DFT results

Y2ZnSe4 spinel by r2SCAN → atomic volume 26.9 Å^3/atom